Calculated properties

Al3Pt2 (P-3m1), tungsten incorporated on the platinum sublattice, site fraction 1/18 by PET-MAD-S 1.6 (machine-learned potential) => substitution energy 4.3 eV